Simulation summary

orthorhombic Fr2GeAs2 (space group Ibam) by r²SCAN+rVV10 -> minimum germanium–arsenic bond distance d_min 2.47 Å, minimum francium–arsenic bond distance d_min 3.67 Å